DFT results

PBEsol run on B1 chromium(III) nitride, (001) facet, t_film = 4.1 Å (remark: not the ground state; doubtful) finished: mean distance to the closest neighbouring atom = 1.903 Å, shortest interatomic distance = 1.903 Å
BEEF-vdW run on Mg2Zn3Ga4 [Fmmm] finished: DOS near E_F (about ±0.2 eV) = 0.352 states/eV per atom